Simulation summary

B2GP-PLYP-D3(BJ)//ωB97X-D3(BJ) predicts that gaseous TaF2⁺ (triplet, cation of: tantalum difluoride) (remark: the singlet is spin-contaminated, so the true gap is probably about twice this) has a singlet–triplet electronic energy gap (ES − ET) of 0.21 eV.
DD-PBE0 predicts that O_i in a-Ga-Zn-O (Ga:Zn = 1:2) (site whose q = 0 optimized structure is a peroxide, cation distances 1.89 Å (Ga) and 2.03 Å (Zn) for one O, 2.05, 2.23 and 2.24 Å (all Zn) for the other, n-type limit with EF at the CBM, ½O₂ reservoir) (remark: a learned potential made the glass; not checked against measurements, and a related check on crystals missed; a single hole may be bound too weakly; one site in one model) has a defect formation energy, q = -1 of -1.11 eV.
r²SCAN predicts that a Ru(Hf) center in baddeleyite-type HfO₂ (total magnetic moment 1 μB for q = -1 and 0 μB for q = -2) has an offset ΔQ of the potential energy curve minima for charge states -1 and -2 of 2.29 amu^½ Å and a largest single-atom relaxation between charge states -1 and -2 of 0.16 Å.
optB86b-vdW on r²SCAN geometries predicts that dissolved Mn in NiAl (space group Pm-3m) (rich limits set by the pure elements or spontaneous vacancies, ignoring other compounds) (remark: the same calculation in r2SCAN missed its lab check; this route is in doubt) has an equilibrium activation energy for diffusion by the Ni vacancy mechanism, relative to its most stable site (Ni-rich limit) of 4.92 eV and a Q (V_Ni mechanism, equilibrium, Al-rich, from the most stable site) of 2.49 eV.
CCSD(T)//ωB97X-D3(BJ) gives gaseous ZrCl2 (name: zirconium dichloride) (remark: not checked against measurements) an IP_ad of 7.26 eV, a vertical electron affinity (VEA) of 1.46 eV, an EA (adiabatic) of 1.58 eV and an E(neutral) − E(anion) at the anion's equilibrium geometry of 1.62 eV.
PBEsol ΔSCF on r²SCAN+rVV10 geometries predicts that an O atom (in C3H9O3Si; bonded to 2 O) of the adsorbed product of the step O-SiMe3* + O3 → O-SiMe2(OOOMe)* (earlier: SiMe3(NMe2) binds at O-H and loses NMe2 as HNMe2) on OH-terminated α-cristobalite SiO₂(101) bearing 4.9 single Si–OH groups per square nanometer (adsorbed at an areal density of 0.61/nm²) (remark: not checked against measurements; the product may have lower forms; less sure, as electrons probably drifted into a level that the hole pulls down) has a core-level O 1s binding-energy shift (relative to O bonded to 2 O in gaseous O3) of -6.27 eV.
rev-vdW-DF2//r²SCAN+rVV10 predicts that the reaction Si-H* + HfI4 → Si-HfI3* + HI on silicon (100) surface, 2×1 dimer reconstruction, with one hydrogen atom on each dimer atom (supercell area of 1.18 nm²) (remark: r2SCAN+rVV10 missed its lab check on barriers) has an activation energy from the adsorbed state of 1.64 eV and an ETS − E(separated reactants) of 1.18 eV.
RPBE//rev-vdW-DF2 predicts that the formation of SiHCl₂* and an adsorbed hydrogen atom from SiH₂Cl₂* on silicon-terminated C49-type TiSi₂(021) (Miller indices for a < c < b) (remark: no saddle was found on the path; the reactant is unbound in this method, so this means little) has a peak energy of the proposed reaction pathway with respect to the adsorbed reactant of 0.23 eV.
LDA gives Sr-site-substituted SrTiO₃ in the perovskite structure (1 Ba per 8 f.u.) (zero applied stress) (remark: not checked against measurements) an excess energy over a mechanical mixture of 0.875 perovskite SrTiO₃ and 0.125 perovskite BaTiO₃ of 13.9 meV per formula unit.
PBEsol (partly with r²SCAN force constants) + T-matrix and Boltzmann transport predicts that a Zn(Be) center in wurtzite BeO (space group P6₃mc, #186) (neutral charge state, defect density 1×10²⁰ cm⁻³) (remark: the same calculation in r2SCAN missed its lab check) has a κ_lat perpendicular to c at 300 K of 175 W/(m K) and a lattice thermal conductivity along the c axis at 300 K of 187 W/(m K).
ωB97M-V//ωB97X-D3(BJ) predicts that gaseous Ni(C2H4)(CO)3 (name: tricarbonyl(ethylene)nickel) has a C 2p weight in the excess-electron MO of the fragmented anion of 64 %, an O 2p weight in the excess-electron MO of the fragmented anion of 24 %, a fraction of the fragmented anion's excess-electron orbital lying outside the occupied free-atom shells of 11 % and an RMS orbital radius r_rms of the additional electron in the fragmented negative ion of 2.3 Å.
LDA on r²SCAN+rVV10 geometries predicts that an isolated slab with 6 metal-atom layers built from bulk ferroelectric Pca21 ZrO₂ in the (010) orientation (c as the polar axis, 2 surface oxygen exchanged one-for-one for NH on each side per 27 Å² cell) (remark: not checked against measurements) has an E_surf (mean of both faces, relative to the crystal and free NH3 and H2O at 0 K) of 2.85 J/m^2, an energy above the monoclinic bulk (space group P21/c), with NH₃ and H₂O referenced to the free molecules at 0 K of 836.1 meV per cation, a polymorph energy of the bulk from which the slab was cut, measured from the monoclinic (P21/c) bulk of 40.1 meV per cation and a reaction energy ΔE per replacement of O with NH on the pristine film, consuming NH₃ and releasing H₂O (negative if favourable) of 0.774 eV.
HSE06 on r²SCAN geometries gives an O atom (bonded to 2 In and 1 Ga; 2.86 Å from the defect) at interstitial H (charge -1; as a hydroxyl; nearest metals In at 2.6 Å, In at 2.6 Å, Ga at 2.7 Å, Ga at 2.8 Å and In at 2.8 Å) in InGaZnO₄ in a low-density amorphous state at 5.24 g/cm³ (remark: such values missed their lab check; a learned potential made the glass; metals trap two of the electrons, and in HSE06 such forms are almost never as stable as charge +1) a ¹⁷O QCC (C_Q) of 4.18 MHz.
ωB97M-V without VV10//ωB97X-D3(BJ) predicts that gaseous TaF4Cl (name: chlorotetrafluorotantalum) has a permanent dipole moment of 0.72 D.
ωB97M-V//PBE0-D3(BJ) predicts that the gas-phase reaction Al(N(CH3)2)2I → Al(N(CH3)2)I + N(CH3)2 (remark: not checked against measurements) has a ΔHr(T = 298 K) of 380.8 kJ mol⁻¹.
r²SCAN+rVV10//rev-vdW-DF2 gives NH₃* + I* → NH₂* + HI* on Al-terminated Al₃Ti(110) (remark: not checked against measurements) a ΔE of reaction with adsorbates at infinite separation of 1.15 eV.